Q: What does LDA give for Rb substituting for Cs in Cs2PtF4Cl2 in I4/mmm (1 in 8) (remark: doubtful: it includes the strain energy of another functional's geometry)?
A: The substitution energy E_sub is 0.15 eV.

Q: What does r2SCAN give for neutral antisite Pb on the I sublattice (site 1 of 3) in Pb₄AsI₅ in P1̄ (30 atoms per supercell) (remark: doubtful)?
A: The total spin moment per cell is 1 Bohr magnetons and the maximum site-projected spin moment is 0.407 Bohr magnetons.

Q: What does BEEF-vdW give for neutral interstitial Si in Hf₂ZrNi₄Si₄ in C2/m (33 atoms per supercell)?
A: The average DOS within approximately ±0.4 eV of the Fermi level is 0.410 states/eV per atom.

Task: estimate the r2SCAN result for a (110) thin film of MgC₂ (ca. 14 Å thick, outermost carbon exchanged for germanium).
Answer: calculated minimum vertical band gap 2.161 eV